Calculated properties

## Cd3In2SnO8 (Cm), -0.8% biaxial strain in the (010) plane
GGA-PBEsol results
cell length a: 18.24 Å
cell length b: 3.517 Å
unit cell dimension c: 6.232 Å
ρ: 6.803 g/cc
nearest-neighbor distance averaged over all atoms: 2.103 Å
minimum distance from Cd to its nearest neighbors: 2.141 Å

## Mn-Fe-Ni compound MnFe2Ni2 (I4mm), uniaxial strain ∥ [001]: +2%
GGA-PBE results
average lateral strain: -0.661 %

## InGaAl2O6 (Cm), -1.5% biaxial strain in the (010) plane
HSE06@PBE results
theoretical minimum direct energy gap: 4.730 eV

## scandium aluminum oxide Sc3AlO6 (R3), same cell size and shape as In3AlO6
GGA-PBE results
theoretical minimum direct energy gap: 4.154 eV

## zirconium molybdenum tin telluride Zr2MoSnTe8 (P2/m)
r²SCAN results
net spin moment: 0.1 Bohr magnetons per atom

## hafnium titanium platinum sulfide HfTiPt2S8 (C2/m)
r²SCAN results
mean distance between the platinum site and the 6 closest atoms: 2.412 Å

## Ge2SbAlTe5 (P3m1), P3m1 ordering, 10% unlike pairs
rev-vdW-DF2 results
ρ: 6.048 g/cc
nearest-neighbor distance averaged over all atoms: 2.883 Å
cell length a: 4.136 Å
unit cell dimension c: 34.55 Å

## lanthanum lutetium oxide LaLu3O6 (P3m1)
r²SCAN results
CBM effective mass: 1.69 m₀

## LaTiO2Te (P4/mmm)
GGA-PBE results
atomic volume: 19 Å³/atom

## PbGeCTe (R3m)
rev-vdW-DF2 results
formation enthalpy: 0.3 eV per atom

## Na2TaNbO6 (P4/m), +2% biaxial strain in the (001) plane
AM05 results
theoretical band-gap energy: 1.7 eV

## tantalum tin silicide TaSnSi (P3212)
PET-OMat-S (machine-learned potential) results
formation enthalpy: 0.0 eV per atom